1. clean (110) surface of tungsten, band of the wag of CH2 bonded to C and Ru (2 modes per cell) at the reacting site after the step Ru(dmbd)(CO)3 → Ru(dmbd)(CO)2* + CO* (dmbd = 2,3-dimethylbutadiene), cell area 1.1 nm²: GGA-PBEsol (remark: such values missed their lab check in r2SCAN+rVV10; the product may have lower forms) intensity-weighted mean harmonic frequency 901 cm^-1
2. hydroxylated bixbyite In2O3 (111) bearing 3.4 bridging OH/nm², reaction O-H* + SiH2Cl2 → O-SiH2Cl* + HCl (first ligand exchange), 1.78 nm² supercell: HSE06-D3(BJ)//r²SCAN+rVV10 (remark: the saddle covers only part of the step) computed electronic gap of the thin slab model with its surface states in the TS structure 2.57 eV
3. bond cleavage in CH3CH2I* yielding CH2CH2I* and H* on the (110) facet of Mo after preadsorption of 2.3 C5H4Et per nm², surface cell area 1.75 nm²: harmonic transition-state theory on optB88-vdW//rev-vdW-DF2 (remark: the same calculation in rev-vdW-DF2 missed its lab check on clean surfaces' barriers; the path may rise further; any barrier to entering the layer is left out; only an estimate, as no saddle converged; may be too fast, as any rise to the separated fragments isn't counted; a reactant or product has no intact minimum; further bonds break past the saddle) common logarithm of the reaction probability per surface collision from the gas phase at 300 °C, layer blocking not included -0.2
4. β-Ga2O3, pair made of a lithium substitutional on gallium and a vacancy on the oxygen sublattice, charge +1, spin 1/2, on the Ga site with 4 O at a mean 1.84 Å and the O site with 3 Ga at a mean 1.91 Å, about C1 symmetry, nucleus: Ga with 4 O at 1.83 to 1.86 Å, 3.32 Å from the atom with the most spin: HSE (remark: the isotropic part lacks core polarization) ⁶⁹Ga isotropic hyperfine coupling -15.9 MHz, ⁶⁹Ga anisotropic hyperfine parameter b (A∥ = a + 2b) 0.51 MHz
5. unfunctionalized (0001) face of hexagonal La2O3, surface O atom (bonded to O and 4 La; 2.3 Å below the adsorbate-free surface's top heavy atom) beside reacted XeF2 (split into Xe (on La) and 2 × F (on La)), θ = 0.83 nm⁻²: PBEsol ΔSCF on r²SCAN+rVV10 geometries (remark: its lab check passed, but had no case like this; other products may be lower; a little less sure, as it converged slowly) O 1s core ionization energy (relative to the vacuum level of the surface with no adsorbate, calibrated using one experimental peak) 536.30 eV
6. wurtzite AlN [P63mc], Mg on Al's site next to a vacancy of Al, net spin 2 μB at charge -2 and 1 μB at charge -3: DD-r²SCAN (remark: the pair isn't bound at some charges; such barriers missed their lab check, and real ones can be far lower) activation barrier for capture of an electron at charge -2, Marcus model 1.67 eV, Marcus hole-capture barrier, q = -3 2.06 eV
7. polar orthorhombic (Pca21) ZrO2 with Al on 6.25% of the cation sites and W on 3.12% of the cation sites, stress-free, one quasi-random Zr29Al2WO64 cell, uniform polarization reversal through the tetragonal structure: r²SCAN (remark: the same calculation in r2SCAN+rVV10 missed its lab check; the tetragonal structure is distorted; real films switch at far lower fields) intrinsic E_c from the steepest slope of the path (forward) 10.8 MV/cm, E_c,int from the path's maximum slope, backward direction 5.1 MV/cm
8. HfO2(001) (monoclinic, clean surface), O atom (bonded to C and Al, and to Hf of the surface) of intact adsorbed AlMe2(OiPr), θ = 0.95 nm⁻²: HSE06 ΔSCF on r²SCAN+rVV10 geometries (remark: not checked against measurements; the surface is metastable, as it has a lower form; at best metastable, as a reacted form is lower; a bond of the surface opens) chemical shift ΔE_b of the O 1s photoelectron line, taking O attached to C and Al in gas-phase AlMe₂(OiPr) as zero 0.80 eV
9. reaction Co(acac)2* → Co(acac)* + acac* on Co/Si-terminated CoSi(100) precovered with 14.1 Si per nm², 1.56 nm² cell, acac: acetylacetonate: optB88-vdW//rev-vdW-DF2 (remark: the same calculation in rev-vdW-DF2 missed its lab check on clean surfaces' barriers; the surface itself rearranges; DFT didn't follow the whole path) E_a,app (from the gas-phase reactant) -1.74 eV
10. clean (110) surface of Ta, reaction WF5* → WF4* + F* (further dissociation; following WF6 → WF5* + F*; the grafted W is bonded to four Ta of the surface), 1.23 nm² surface cell: r²SCAN+rVV10 (remark: not checked against measurements; its electronic state is in doubt; the starting surface has a lower form) E_rxn -1.17 eV, reaction energy for forming the product at the most favorable site found -1.32 eV
11. PtAl2 [Fm-3m], sodium substitutional on aluminum: r²SCAN q_Bader(Na) 0.76 e, atomic magnetic moment of sodium 0 μ_B, Ω_rel 6.3 Å^3, nearest Na–Pt separation 2.69 Å, nearest Na–Al separation 3.00 Å
12. vacancy-compensated, anion-doped Pca2₁ ZrO2 with N on 3.12% of anion sites and 1.56% of O sites empty, (111) film at 0% biaxial strain, Zr32O61N2 cell, lowest unconstrained path found for polarization reversal in 32 formula units: GGA-PBEsol (remark: not checked against measurements; its saddle is one of uniform reversal) polarization switching barrier 30.5 meV per formula unit
13. corundum (Al2O3), pair made of a gallium substitutional on aluminum and a nitrogen substitutional on oxygen, charge 0, spin 1/2, about C1 symmetry, nucleus: O with 4 Al at 1.87 to 2.03 Å, 2.69 Å from the atom with the most spin: DD-PBE0 on HSE06 geometries isotropic ¹⁷O HFCC -15.3 MHz, anisotropic ¹⁷O hyperfine coupling constant b (A∥ = a + 2b) -6.76 MHz, e²qQ/h for ¹⁷O 2.41 MHz, spin-up minus spin-down electron count in the atom's Voronoi cell 0.038 electrons
14. amorphous mixed oxide of indium, gallium and zinc in the atomic proportions 3:1:1, O atom (bonded to 3 In at 2.06 to 2.16 Å), quenched structure 6, no defects: r²SCAN (remark: such values missed their lab check; a learned potential made the glass; the sign means little, as η is near 1) nuclear quadrupole coupling constant C_Q of ¹⁷O 4.10 MHz, EFG asymmetry parameter η 0.94
15. clean (111) surface of Rh, reaction WF5* → WF4* + F* (further dissociation; following WF6 → WF5* + F*; the grafted W is bonded to three Rh of the surface), 0.99 nm² surface cell: transition-state theory on RPBE//r²SCAN+rVV10 (remark: not checked against measurements; its electronic state is in doubt; r2SCAN+rVV10's magnetism here may be an artefact) log10[k(100 °C)/s⁻¹] 5.8, log10[k(200 °C)/s⁻¹] 7.3, log10[k(300 °C)/s⁻¹] 8.2, log10[k(400 °C)/s⁻¹] 8.9
16. MgO, pair made of a boron substitutional on magnesium and a boron substitutional on magnesium, charge -1, spin 1/2, about C2v symmetry, nucleus: O with 5 Mg at 1.91 to 2.06 Å, 2.54 Å from the atom with the most spin, mean of 2 alike: r²SCAN on HSE06 geometries e²qQ/h for ¹⁷O 2.21 MHz, spin-up minus spin-down electron count in the atom's Voronoi cell 0.084 electrons